r2SCAN meta-GGA predicts that Sc2InAl2N5 (scandium indium aluminum nitride) (C2/m) has a density ρ of 5.225 g/cm3, a mean NN distance of 2.115 angstrom, a unit cell dimension a of 5.354 angstrom, a length of lattice vector b of 15.52 angstrom, a unit-cell edge length c of 5.333 angstrom and a β (conventional cell) of 109.4 deg.
DFT (PBEsol) gives LaTiAl2O6 (lanthanum titanium aluminum oxide) (P4/nbm) a density ρ of 5.563 g/cm3, a mean NN distance of 1.945 angstrom, a unit cell dimension a of 5.198 angstrom, a unit-cell edge length c of 7.441 angstrom and a mean distance between the titanium site and the 12 closest atoms of 2.563 angstrom.
PBE+D3(BJ) predicts that AgH4YO4 (P2/m) has a density ρ of 4.146 g/cm3, a mean NN distance of 1.253 angstrom, a unit cell dimension a of 4.720 angstrom, a length of lattice vector b of 3.598 angstrom, a unit-cell edge length c of 6.247 angstrom and a β (conventional cell) of 91.56 deg.
PBE+D3(BJ) predicts that As2SeTe2 (R-3m) has a density ρ of 6.305 g/cm3, a mean NN distance of 2.805 angstrom, a unit cell dimension a of 3.948 angstrom, a unit-cell edge length c of 28.33 angstrom and a minimum distance from Te to any other atom of 2.803 angstrom.
DFT (PBE) predicts that Fe2OF3 (Pmn21) (remark: not the ground state) has a density ρ of 4.242 g/cm3, a mean NN distance of 2.004 angstrom, a unit cell dimension a of 3.108 angstrom, a length of lattice vector b of 9.643 angstrom, a unit-cell edge length c of 4.824 angstrom and a minimum distance from Fe to any other atom of 1.911 angstrom.
DFT (PBE) gives Sc2CaTiO6 (scandium calcium titanium oxide) (R3) a density ρ of 3.741 g/cm3, a mean NN distance of 2.030 angstrom, a unit cell dimension a of 5.399 angstrom, a unit-cell edge length c of 14.44 angstrom and a mean distance between the titanium site and the 6 closest atoms of 2.010 angstrom.
DFT (PBE) gives Ag3NbSe4 (P-43m) a density ρ of 4.976 g/cm3, a mean NN distance of 2.548 angstrom, a unit cell dimension a of 6.252 angstrom and a mean distance between the silver site and the 4 closest atoms of 2.643 angstrom.
DFT (PBEsol) gives Pb2ZrSnO6 (lead zirconium tin oxide) (P4/mmm) a density ρ of 8.626 g/cm3, a mean NN distance of 2.216 angstrom, a unit cell dimension a of 5.793 angstrom, a unit-cell edge length c of 4.132 angstrom and a mean distance between the tin site and the 6 closest atoms of 2.045 angstrom.
DFT (PBEsol) gives CsLaAu4O8 (cesium lanthanum gold oxide) (I-4) a density ρ of 9.502 g/cm3, a mean NN distance of 2.100 angstrom, a unit cell dimension a of 6.384 angstrom, a unit-cell edge length c of 10.19 angstrom and a mean distance between the cesium site and the 8 closest atoms of 2.896 angstrom.
DFT (PBEsol) gives GaSc2BN4 (Pm) a density ρ of 4.563 g/cm3, a mean NN distance of 1.789 angstrom, a unit cell dimension a of 4.584 angstrom, a length of lattice vector b of 3.037 angstrom, a unit-cell edge length c of 5.923 angstrom and a β (conventional cell) of 91.83 deg.
DFT-LDA predicts that CuGaSe2 (copper gallium selenide) (Cm) has a density ρ of 5.722 g/cm3 and a mean NN distance of 2.350 angstrom. Experiment gives CuGaSe2 (chalcopyrite, I-42d) a density of 5.56 g/cm³.
DFT (PBEsol) predicts that SnHgS2 (tin mercury sulfide) (P-4m2) has a density ρ of 5.467 g/cm3, a mean NN distance of 2.617 angstrom, a unit cell dimension a of 4.305 angstrom, a unit-cell edge length c of 6.283 angstrom and a mean distance between the tin site and the 4 closest atoms of 2.771 angstrom.
DFT (PBEsol) predicts that KTiPCl (R3m) has a density ρ of 2.917 g/cm3, a mean NN distance of 2.668 angstrom, a unit cell dimension a of 3.704 angstrom, a unit-cell edge length c of 22.05 angstrom and a mean distance between the chlorine site and the 3 closest atoms of 2.748 angstrom.
DFT (PBE) gives V2S5 (vanadium sulfide) (Pbam) (P = 1.5 GPa) a density ρ of 2.817 g/cm3, a mean NN distance of 2.148 angstrom and a minimum distance from V to any other atom of 2.092 angstrom. Measurements on V2S5 (phase not stated) at ambient pressure find a density of 3 g/cm³ (specific gravity).
DFT (PBEsol) predicts that HgPbSe2 (mercury lead selenide) (P3m1) has a density ρ of 7.036 g/cm3, a mean NN distance of 2.723 angstrom, a unit cell dimension a of 4.348 angstrom, a unit-cell edge length c of 8.154 angstrom and a mean distance between the lead site and the 4 closest atoms of 2.953 angstrom.
DFT (PBE) gives KLaTi2O6 (Fm-3m) a density ρ of 5.052 g/cm3, a mean NN distance of 2.129 angstrom, a unit cell dimension a of 7.863 angstrom and a mean distance between the titanium site and the 6 closest atoms of 1.966 angstrom.
DFT (PBE) predicts that SiTeO4 (Cmmm) has a density ρ of 5.408 g/cm3, a mean NN distance of 1.881 angstrom, a unit cell dimension a of 6.695 angstrom, a length of lattice vector b of 6.757 angstrom, a unit-cell edge length c of 2.982 angstrom and a mean distance between the silicon site and the 6 closest atoms of 1.851 angstrom.
DFT (PBEsol) gives MgSn2CoO4 (magnesium tin cobalt oxide) (Pm) a density ρ of 5.692 g/cm3, a mean NN distance of 2.050 angstrom, a unit cell dimension a of 5.685 angstrom, a length of lattice vector b of 3.368 angstrom, a unit-cell edge length c of 11.83 angstrom and a β (conventional cell) of 97.86 deg.
DFT (PBEsol) gives GaAl4P5 (gallium aluminum phosphide) (Imm2) a density ρ of 2.706 g/cm3, a mean NN distance of 2.365 angstrom, a unit cell dimension a of 3.867 angstrom, a length of lattice vector b of 19.32 angstrom, a unit-cell edge length c of 5.462 angstrom and a mean distance between the phosphorus site and the 4 closest atoms of 2.367 angstrom.
r2SCAN meta-GGA predicts that Cu2CdWO4 (copper cadmium tungsten oxide) (I4mm) has a density ρ of 6.353 g/cm3, a mean NN distance of 2.000 angstrom, a unit cell dimension a of 5.617 angstrom, a unit-cell edge length c of 8.075 angstrom and a mean distance between the tungsten site and the 4 closest atoms of 1.891 angstrom.
DFT (PBEsol) predicts that intermetallic PdPt3 (Pm-3m) has a density ρ of 19.33 g/cm3, a mean NN distance of 2.759 angstrom, a unit cell dimension a of 3.902 angstrom and a mean distance between the platinum site and the 12 closest atoms of 2.759 angstrom.
DFT (PBEsol) gives zinc-blende InP ((001) plane strained biaxially by -3%) a density ρ of 4.928 g/cm3, a mean NN distance of 2.520 angstrom, a shortest P–X distance (X in the first shell) of 2.520 angstrom, a longest P–neighbour distance in the first coordination sphere of 2.520 angstrom and an εzz (z normal to the (001) plane) of 3.283 %. Experiment gives unstrained InP (F-43m) a density of 4.79 g/cm³ (300 K).
DFT (PBE) predicts that Ba2GaTaO6 (barium gallium tantalum oxide) (P4/mmm) has a density ρ of 7.554 g/cm3, a mean NN distance of 2.159 angstrom, a unit cell dimension a of 4.054 angstrom, a unit-cell edge length c of 8.310 angstrom and a mean distance between the gallium site and the 6 closest atoms of 2.077 angstrom.
DFT (PBE) gives Sc3LaO6 (scandium lanthanum oxide) (R3) a density ρ of 4.724 g/cm3, a mean NN distance of 2.111 angstrom, a unit cell dimension a of 5.575 angstrom, a unit-cell edge length c of 14.49 angstrom and a mean distance between the lanthanum site and the 6 closest atoms of 2.492 angstrom.